With PET-MAD-S 1.6 (machine-learned potential), we obtain for monoclinic ordered Hf0.8Ti0.2C [C2/m] (remark: without LO-TO splitting) a top zone-centre optical mode of 659 cm⁻¹.
With PBE, we obtain for the monoclinic IrCoGeSi (001) surface [P21] (film 9.5 angstroms in thickness) an E_vac − E_F of 4.9 eV.
Calculations on the (100) surface of matlockite-type BaFCl [P4/nmm] (8.9 Å film) with vdW-DF-cx (remark: doubtful: it includes the strain energy of another functional's geometry) yield a surface energy of 0.6 J/m^2.
Calculations on the rhombohedral CuInO2 (11-20) surface [R3m] (film 7.0 angstroms in thickness) with vdW-DF-cx yield an electron affinity χ of 4.6 eV.